{"formula": "α-quartz silica", "sg": "P3221", "case": "P–Mg complex (P_{Si}–Mg_{Si}), charge 0, spin 1/2, about C1 symmetry, nucleus: O with 1 Si at 1.56 Å and 1 Mg at 1.83 Å, 3.05 Å from the atom with the most spin", "xc": "hybrid DFT (HSE06)", "remark": "HSE06, which gave the structure, may spread the hole too far", "¹⁷O principal hyperfine coupling constant (smallest in magnitude) [MHz]": 2.91, "¹⁷O principal hyperfine coupling constant (middle by magnitude) [MHz]": 3.22, "¹⁷O A-tensor eigenvalue of largest magnitude [MHz]": -11.0, "core contribution to the ¹⁷O Fermi contact term [MHz]": 3.83}
{"formula": "monoclinic IGZO", "sg": "P2/m", "case": "S substitutional on O, Ga and Zn ordered in rows, charge +1, spin 1/2, on the O site with 2 Ga and 2 Zn at a mean 2.03 Å, about Cs symmetry, nucleus: O with 1 Zn at 1.95 Å and 3 In at 2.17 to 2.18 Å, 2.94 Å from the atom with the most spin", "xc": "hybrid DFT (HSE06)", "remark": "this charge is never the stable one", "¹⁷O principal hyperfine coupling constant (smallest in magnitude) [MHz]": -4.68, "¹⁷O principal hyperfine coupling constant (middle by magnitude) [MHz]": -4.71, "¹⁷O A-tensor eigenvalue of largest magnitude [MHz]": -40.1, "core contribution to the ¹⁷O Fermi contact term [MHz]": 10.2}
{"formula": "monoclinic zirconium dioxide", "case": "As substitutional on O, charge +2, spin 1/2, on the O site with 3 Zr at a mean 2.09 Å, about C1 symmetry, nucleus: O with 1 As at 1.90 Å and 3 Zr at 2.21 to 2.24 Å, 1.9 Å from the atom with the most spin", "xc": "hybrid DFT (HSE06)", "remark": "this charge is never the stable one", "¹⁷O principal hyperfine coupling constant (smallest in magnitude) [MHz]": -7.33, "¹⁷O principal hyperfine coupling constant (middle by magnitude) [MHz]": -9.79, "¹⁷O A-tensor eigenvalue of largest magnitude [MHz]": -38.8, "core contribution to the ¹⁷O Fermi contact term [MHz]": 6.87}
{"formula": "m-hafnia", "case": "Ni substitutional on Hf, charge -2, spin 1, about C1 symmetry, nucleus: O with 3 Hf at 2.10 to 2.18 Å and 1 Ni at 2.29 Å, 2.29 Å from the atom with the most spin", "xc": "hybrid DFT (HSE06)", "¹⁷O principal hyperfine coupling constant (smallest in magnitude) [MHz]": -8.75, "¹⁷O principal hyperfine coupling constant (middle by magnitude) [MHz]": -8.78, "¹⁷O A-tensor eigenvalue of largest magnitude [MHz]": -16.3, "core contribution to the ¹⁷O Fermi contact term [MHz]": 1.34}